Computed values

Compound  Symmetry  Method  Calculated E_g [eV]
AlB2Ga2N5  Cm  HSE06 hybrid DFT  3.8
Ba2MgSr  F-43m  r2SCAN meta-GGA  0.0